DFT results

Task: estimate the r2SCAN result for a Ga atom (bonded to 5 O; 2.80 Å from the defect) at an O vacancy holding two H (charge +2; as one H on metal and a hydroxyl; the missing O was bonded to 2 Ga and 1 Zn; nearest metals Ga at 1.8 Å, Ga at 2.1 Å, Zn at 2.5 Å, Ga at 2.9 Å and Ga at 3.1 Å) in amorphous ternary oxide containing gallium and zinc in a mole ratio of 5 to 1 (remark: such values missed their lab check; a learned potential made the glass).
Answer: nuclear quadrupole coupling constant C_Q of ⁷¹Ga 22.4 MHz and asymmetry parameter η of the electric field gradient tensor 0.85

Q: What does LAK on r2SCAN geometries give for a Ga atom (bonded to 4 O; 3.68 Å from the defect) at interstitial H (charge +1; as a hydroxyl; nearest metals In at 2.5 Å, In at 2.7 Å, In at 2.8 Å, Zn at 2.9 Å and Zn at 3.1 Å) in a-InGaZnO (In:Ga:Zn = 2:1:3) (remark: such values missed their lab check; a learned potential made the glass; the sign means little, as η is near 1)?
A: The nuclear quadrupole coupling constant C_Q of ⁷¹Ga is 11.8 MHz.